ω-titanium (biaxially strained by +2% in the (101̄0) plane) was studied in MEAM (force field), where its energy relative to the unstrained cell equals 6.712 meV/atom and its mean in-plane stress, positive in tension equals 3.240 GPa.
Ga4As3Sb [Cm] (+0.5% biaxial strain in the (001) plane) was studied in GFN1-xTB (tight binding), where its energy relative to the unstrained cell equals 0.381 meV/atom and its mean in-plane stress, positive in tension equals 0.449 GPa.